DFT results

1. amorphous In-Ga-Zn oxide (In:Ga:Zn = 4:1:1), metal atom (of those within 4 Å) whose 1s level changes most at interstitial H (charge +1): HSE06 ΔSCF on r2SCAN geometries (remark: not checked against measurements; a learned potential made the glass; some sites aren't minima in HSE06; some sites include a lasting rearrangement of the glass) scatter (1σ) of the core-level Ga 2p binding-energy shift (over 4 sites where that is Ga) 0.50 eV, scatter (1σ) of the core-level In 3d binding-energy shift (over 22 sites where that is In) 0.29 eV
2. amorphous In-Ga-Zn oxide (In:Ga:Zn = 3:1:1), nearest metal to an H on metal at an O vacancy holding one H (charge +1): LAK ΔSCF on r2SCAN geometries (remark: not checked against measurements; a learned potential made the glass; some sites include a lasting rearrangement of the glass) scatter (1σ) of the core-level Ga 2p binding-energy shift (over 8 sites where that is Ga) 0.33 eV, scatter (1σ) of the core-level In 3d binding-energy shift (over 10 sites where that is In) 0.20 eV
3. amorphous indium-gallium oxide (3:1 In:Ga), metal atom (of those within 4 Å) whose 1s level changes most at an O vacancy (charge +2): r2SCAN ΔSCF (remark: not checked against measurements; a learned potential made the glass; some sites aren't minima in HSE06; some sites include a lasting rearrangement of the glass) scatter (1σ) of the core-level Ga 2p binding-energy shift (over 8 sites where that is Ga) 0.35 eV, scatter (1σ) of the core-level In 3d binding-energy shift (over 27 sites where that is In) 0.25 eV